DFT results

When one Ne atom in organosilicate glass (SiCOH) with CH3/Si = 1/3 (Si30C10O55H30 model) (at one cell's lowest site, centred 2.94 Å from the nearest atom of the undisturbed glass, closest contact Ne to H 2.95 Å) is calculated with r2SCAN+rVV10 (remark: not checked against measurements; the glass is a bond-switching model), the gas insertion energy E_ins (w.r.t. the free gas, negative for binding) is -0.14 eV and the zero-point vibrational energy (ZPVE) correction to the solution energy is 0.01 eV. We ran scalar-relativistic r2SCAN on the In + Tl system (two neutral atoms in free space) (lowest electronic state found, spin-unrestricted) and found that its number of unpaired electrons (n_α − n_β) at r = 2.6 Å is 2. When the fragmentation of gaseous IrO(OH) into IrO and OH⁻ upon electron capture is calculated with r2SCAN-D4//ωB97X-D3(BJ) (remark: not checked against measurements; a ground state's spin is unsure), the minimum energy thermochemically required for the reaction at 0 K is 3.04 eV. We ran HSE06 + a hydrogenic model with r2SCAN's band mass on arsenic at an interstitial site (As_i) in beta-MoSi2 (remark: an unsure finite-size correction; a lower state may be missing; this method missed its lab check) and found that its (0/1-) acceptor level above the valence band is 0.00 eV and its (0/1-) acceptor level below the conduction band is 0.54 eV. We ran HSE06 on r2SCAN+rVV10 geometries on polar Pca2₁ Hf0.5Zr0.5O2 containing Pb on 9.38% of cation sites together with compensating O-site vacancies on 4.69% of O sites (stress-free, one quasi-random Zr15Hf14Pb3O61 cell, uniform polarization reversal with the polar and spacer layers swapping roles) and found that its computed bandgap energy (at the transition state) is 4.11 eV. When an O atom (bonded to 1 In and 2 Ga; to 2 In and 2 Ga without the defect; 2.79 Å from the defect) at an O vacancy holding two H (charge 0; as two H on metals; the missing O was bonded to 1 In, 1 Ga and 2 Zn; nearest metals Zn at 2.0 Å, Zn at 2.0 Å, Ga at 2.5 Å, In at 2.8 Å and Zn at 3.1 Å) in a-InGaZnO (In:Ga:Zn = 2:1:2) is calculated with r2SCAN meta-GGA (remark: such values missed their lab check; a learned potential made the glass; includes a lasting rearrangement of the glass), the ¹⁷O quadrupolar coupling constant C_Q is 4.91 MHz and the asymmetry parameter of the nuclear quadrupole interaction is 0.10. When the reaction [C4H9S]* + HfCp(NMe2)3 → NMe2* + [C4H9S]Hf(C5H5)(NMe2)2 (HfCp(NMe2)3 = (cyclopentadienyl)tris(dimethylamido)hafnium) at a full inhibitor layer of butanethiol (bound by BuSH + OH* → C4H9S* + H2O; 3.3 per nm²) on amorphous HfO2 with 6.7 OH per nm² (1.19 nm² cell) is calculated with ωB97M-V//r2SCAN+rVV10 (remark: not checked against measurements; one patch of a glass that a learned potential made), the reaction energy from the separated reactants to the adsorbed products is -0.57 eV and the reaction energy to the fully separated products, referenced to the separated reactants is 0.04 eV. When an O vacancy with added H (charge +1; 2.8 Å into the amorphous SiO2 from the interface; nearest its centre are H at 0.0 Å, Si at 1.5 Å and O at 2.5 Å) in a stack of model 2 of an amorphous SiO2 film on amorphous InGaZnO4 is calculated with PBEsol on HSE06 geometries (remark: atoms' shifts narrowly missed their lab check; one small model of the interface; atoms move off their sites), the initial-state Si 2p BE with the defect minus that without it, for one atom 1.5 Å from the defect center is 0.90 eV, the initial-state O 1s BE shift due to the defect for the atom with the lower of 2 distinct values 2.5 Å from its center is 0.79 eV, the defect-induced chemical shift of the oxygen 1s binding energy (initial state, one atom, higher-valued of 2 environments at 2.5 Å from the defect centre) is 1.25 eV, the initial-state O 1s BE shift due to the defect for the atom with the lower of 2 distinct values 2.6 Å from its center is 0.48 eV, the defect-induced chemical shift of the oxygen 1s binding energy (initial state, one atom, higher-valued of 2 environments at 2.6 Å from the defect centre) is 0.81 eV and the initial-state O 1s BE with the defect minus that without it, for one atom 2.7 Å from the defect center is 0.88 eV. When the reaction Rh(C2H4)* → Rh* + C2H4* on Si-terminated MnP-type RhSi(011) (axes b < a < c) is calculated with r2SCAN+rVV10//rev-vdW-DF2 (remark: this method puts whole depositions too far uphill), the surface reaction energy ΔE, each adsorbate in its own cell is 0.62 eV. We ran r2SCAN meta-GGA on oxygen-vacancy-assisted migration of oxygen-site carbon in A-type La2O3 (path: the lowest for long-range travel within one plane, charge 0) (remark: a rival form or path lies close; not checked against measurements) and found that its migration volume (positive if pressure raises the barrier) is -3.9 Å^3, its slope of migration energy vs. tensile biaxial strain in the (001) plane is 17 meV/%, its smallest signed change in migration barrier per unit tensile strain over all orientations, uniaxial stress along [100] is -6 meV/% and its (∂E_m/∂ε)_max over orientations, uniaxial stress along [100], tension positive is 22 meV/%. We ran r2SCAN+rVV10 on the reaction HfCl3* → HfCl2* + Cl* (further dissociation; following HfCl4 → HfCl3* + Cl*; the grafted Hf is bonded to three O of the surface) on clean TiO2 anatase (101) (1.16 nm² cell) (remark: not checked against measurements) and found that its net energy change on reaction, ΔE is 0.07 eV and its reaction energy for forming the product at the most favorable site found is -0.13 eV. When an N vacancy near the interface of a Si3N4 layer on the polar faces of GaN (4.0 Å into the amorphous Si3N4 from interface 2, the N face, (000-1), of GaN against Si3N4, at a site bonded to 3 Si) is calculated with HISS (remark: one site in one model; a metastable level in HSE06; the defect moves or rebonds away from this site; the same calculation in HSE06 missed its lab check), the thermodynamic charge transition level ε(0/-1) referenced to the GaN valence band maximum is 2.91 eV. When MoOCl3 on Cl/Mo(110) at an Cl precoverage of 5.3 atoms/nm² (1.12 nm² cell) is calculated with optB88-vdW//rev-vdW-DF2 (remark: the same calculation in rev-vdW-DF2 missed its lab check on clean surfaces; the layer rearranges into a higher form than its reference, and a lower one may exist; it may split as it lands), the energy of adsorption (negative = exothermic) is -3.79 eV. We ran HSE06 hybrid DFT on the (-121) twin boundary in monoclinic ZrO2 (remark: from thin grains and few k-points, so it can be tenths of an eV off; the two grains' band edges are offset, which narrows the gap; a lower structure may exist) and found that its computed band-gap energy is 5.06 eV, its highest occupied level relative to the bulk VBM is 0.00 eV and its lowest unoccupied state energy referenced to the bulk conduction-band minimum is 0.18 eV. When gaseous GaMe3(OMe2)⁺ (doublet, cation of: (dimethyl ether)trimethylgallium) is calculated with ωB97X-D3(BJ), the ∠(C–Ga–O)_max is 106 degrees. We ran unimolecular rate theory on PBE0-D3(BJ) on gaseous RuH2(PF3)4 (10 Pa in 100 Pa of N2) (remark: the same calculation in ωB97M-V missed its lab check on main-group rates) and found that its upper bound on the total one-step unimolecular decomposition rate constant, as log10(k/s⁻¹), at 100 °C is -5.5, its upper bound on the total one-step unimolecular decomposition rate constant, as log10(k/s⁻¹), at 200 °C is -0.8, its upper bound on the total one-step unimolecular decomposition rate constant, as log10(k/s⁻¹), at 300 °C is 2.3, its upper bound on the total one-step unimolecular decomposition rate constant, as log10(k/s⁻¹), at 400 °C is 4.6 and its conservative (lower-bound) decomposition temperature, total one-step unimolecular rate of 0.01 s⁻¹ is 170 °C. When gaseous SeMe(CF3) (name: methyl(trifluoromethyl)selenium) is calculated with PBE0-D3(BJ)//ωB97X-D3(BJ) (remark: not checked against measurements), the AIE is 9.11 eV, the adiabatic electron affinity EA_ad (anion fragments into a weakly bound complex) is 0.17 eV and the VDE of the anion (dissociated into weakly bound fragments) is 3.14 eV. We ran ωB97M-V//ωB97X-D3(BJ) on the gas-phase dissociation Mo(iPrCp)⁺ (rearranged) → Mo⁺ + iPrCp (remark: not checked against measurements) and found that its reaction energy for dissociation at 0 K is 3.76 eV. We ran HSE06 hybrid DFT on indium substituting for tin (In_Sn) in rutile SnO2 (space group P42/mnm, no. 136) (in its lowest form at each charge) (remark: not checked against measurements) and found that its formation enthalpy change ΔH_f of the defect (q = -1, E_F = E_VBM) at -1.5% hydrostatic volumetric strain is 96 meV, its formation enthalpy change ΔH_f of the defect (q = -1, E_F = E_VBM) at +1.5% hydrostatic volumetric strain is -94 meV, its formation energy at -2% (001) biaxial strain relative to the unstrained crystal, charge state -1, Fermi level at the valence band maximum is 158 meV, its formation energy at +2% (001) biaxial strain relative to the unstrained crystal, charge state -1, Fermi level at the valence band maximum is -138 meV, its formation energy change ΔE_form at the VBM for defect charge -1 (uniaxial stress ∥ [100], -1% strain) is 17 meV and its formation energy change ΔE_form at the VBM for defect charge -1 (uniaxial stress ∥ [100], +1% strain) is -14 meV. We ran ωB97M-V/SMD//B3LYP-D4 on the aqueous cleavage of the Si-C bond of SiF3-CH3 (a cluster model of a low-k organosilicate) by OH⁻ (1 further explicit water, etchant at 1 mol/L, associative path) (remark: this method missed its lab check; with so few waters the separated reactants lie too high, so the etchant seems too reactive) and found that its gas-phase electronic contribution to the activation free energy at 25 °C is 171.1 kJ mol⁻¹, its ΔΔG‡_solv (continuum model, 25 °C) is -28.0 kJ mol⁻¹, its ΔZPE‡ at 25 °C is -7.8 kJ mol⁻¹, its thermal enthalpy correction to ΔG‡ (excluding ZPE) at 25 °C is -5.5 kJ mol⁻¹ and its −TΔS contribution to ΔG‡ at 25 °C is 14.5 kJ mol⁻¹. We ran r2SCAN meta-GGA on nitrogen substituting for oxygen (N_O) in α-Al2O3 (space group R-3c, no. 167) (charge -1) and found that its mean Bader charge per atom for 2 Al atoms lying 1.8 Å from the defect center is 2.49 e, its mean Bader charge per atom for 2 Al atoms lying 1.9 Å from the defect center is 2.50 e, its mean Bader charge per atom for 2 O atoms lying 2.6 Å from the defect center is -1.68 e, its mean Bader charge per atom for 2 O atoms lying 2.7 Å from the defect center is -1.68 e, its mean Bader charge per atom for 4 O atoms lying 2.8 Å from the defect center is -1.68 e and its mean Bader charge per atom for 3 O atoms lying 2.9 Å from the defect center is -1.68 e. When the arsenic–hydrogen complex (As_Si–H_i) in 4H-SiC (4H polytype, charge 0, Cs symmetry, local vibrational mode: the 2nd highest of 3) is calculated with r2SCAN meta-GGA, the H→D isotope shift of the defect's harmonic vibrational frequency is -386.0 cm⁻¹ and the H/D wavenumber ratio in the harmonic approximation on deuteration of the defect is 1.359. We ran r2SCAN + SOC on half-Heusler MgPdSb (space group F-43m) (remark: not checked against measurements) and found that its Sharvin conductance per unit area through the (001) plane is 0.621 ×10¹⁵ S/m², its Sharvin conductance per unit area through the (110) plane is 0.619 ×10¹⁵ S/m², its Sharvin conductance per unit area through the (111) plane is 0.656 ×10¹⁵ S/m² and its average Sharvin conductance per unit area over all plane orientations is 0.633 ×10¹⁵ S/m². When the second transition state in the aqueous cleavage of the Si-Si bond of Si(SiH3)2(OH)-SiH3 (a cluster model of silicon) by HF2⁻ (no further explicit waters, etchant at 1 mol/L, associative path; at this point: Si-Si breaks and 2 H transfers) is calculated with ωB97M-V/SMD//B3LYP-D4, the WBI(Si–Si_leaving) is 0.07, the q_IAO(central Si) is 1.11 e and the IAO atomic charge on the departing Si atom is -0.25 e. When the reaction O-[C5H13O2Si]* + Hf(NMe2)4 → O-Hf(NMe2)3* + [C5H13O2Si]NMe2 (Hf(NMe2)4 = tetrakis(dimethylamido)hafnium) at a full inhibitor layer of trimethoxy(propyl)silane (bound by Si(nPr)(OMe)3 + H* → SiC5H13O2* + CH4O; 2.0 per nm²) on amorphous WO3 with 4.1 OH per nm² (a model of tungsten's native oxide) (1.46 nm² cell) is calculated with r2SCAN+rVV10 (remark: not checked against measurements; from a constrained structure, not a true saddle; one patch of a glass that a learned potential made), the ΔE‡ relative to the separated reactants is 1.51 eV. We ran rev-vdW-DF2 on Ir in place of one Cu atom 3.5 Å below the Al-terminated θ-CuAl2(001) surface and found that its height of the iridium atom over the uppermost atoms of the pristine surface is -3.40 Å, its off-center displacement of Ir is 0.06 Å, its nearest-neighbor Ir–Al distance is 2.55 Å, its nearest-neighbor Ir–Cu distance is 2.55 Å, its Bader net atomic charge Q(Ir) is -3.88 e and its maximal displacement magnitude among host atoms is 0.23 Å. When atomic N on the (0001) face of β-Si3N4 with 6.0 NH2 and 6.0 NH per nm² (coverage 0.67 per nm²) is calculated with r2SCAN+rVV10 (remark: at best metastable, as a reacted form is lower in r2SCAN+rVV10; a bond of the surface opens), the surface distortion energy is 4.24 eV, the ΔE_int of the deformed adsorbate and slab is -5.59 eV, the change in nonlocal dispersion energy on adsorption is -0.11 eV, the adsorption ΔZPE is 0.12 eV and the highest harmonic vibrational frequency of the adsorbate is 1343 cm⁻¹. We ran r2SCAN + SOC on Sn3AuNa2 (space group P63/mmc, no. 194) (r2SCAN structure) and found that its v_F (Fermi-surface average) is 4.72 ×10⁵ m/s. When a Si atom (bonded to H and 3 N) of intact adsorbed SiH(NMe2)3 on clean (110)-oriented RuAl surface (coverage 1.00 per nm²) is calculated with r2SCAN on r2SCAN+rVV10 geometries (remark: at best metastable, as a reacted form is lower), the atoms-in-molecules (AIM) charge on Si in the ground state is 2.93 e. We ran DFT (PBEsol) on Cu at the fcc Al Σ7 (321)[-111] symmetric tilt GB (one solute atom per 1.19 nm²) (remark: the same calculation in r2SCAN missed its lab check) and found that its ΔE_seg for the most stable segregation site, bulk Al substitutional reference (negative = attractive) is -0.43 eV. When a gain peak (mostly the antisymmetric C-H stretch of CH3 bonded to N; the lower in wavenumber of 2 such) in the infrared difference spectrum (after less before, reacting groups only, field normal to the surface, 20 cm-1 line width) of the step O-H* + SiMe2(NMe2)2 → O-SiMe(NMe2)2* + CH4 on α-cristobalite SiO2(101) with a single-silanol density of 4.9 nm⁻² (1.6 nm² cell) is calculated with r2SCAN+rVV10 (remark: such values missed their lab check in r2SCAN+rVV10; the product may have lower forms), the ω_harm is 3037 cm⁻¹. When CC(O)CHC(CF3)O(a) → CHC(CF3)O(a) + CCO(a) on the ruthenium (0001) surface is calculated with RPBE//rev-vdW-DF2, the energy barrier for the surface reaction from the adsorbed initial state is 0.29 eV.